Simulation summary

a-InGaZnO4 at a low density of 4.75 g/cm³, O atom (bonded to 1 In, 1 Ga and 2 Zn; 3.20 Å from the defect) at an O vacancy (charge 0; the missing O was bonded to 1 In, 1 Ga and 2 Zn; nearest metals Zn at 2.1 Å, Ga at 2.2 Å, In at 2.3 Å, Zn at 2.4 Å and Zn at 3.0 Å)
functional: HSE06 on r²SCAN geometries
remark: such values missed their lab check; a learned potential made the glass
¹⁷O NMR quadrupolar coupling parameter C_Q: 3.80 MHz